DFT results

Calculations on holes in Ba4AgSb3O12 (space group Im-3m) with r2SCAN + spin-orbit coupling (remark: The undoped crystal's own electrons and holes change the coefficient by 10 μV/K or more up to 10¹⁹ per cm³ at 600 K and up to 10²⁰ at 900 K, and the second set's often at heavier doping and lower temperature too. Those values, of which some even have their sign reversed, hang on the gap, and on giving electrons and holes the same relaxation time. r2SCAN usually makes a gap too narrow. HSE06 gives these bands a gap of 1.23 eV) yield a Seebeck coefficient α for a doping density of 1e+18/cm³ at 300 K of 603 uV/K, a Seebeck coefficient α for a doping density of 1e+19/cm³ at 300 K of 407 uV/K, a Seebeck coefficient α for a doping density of 1e+20/cm³ at 300 K of 218 uV/K and a Seebeck coefficient α for a doping density of 1e+21/cm³ at 300 K of 92 uV/K.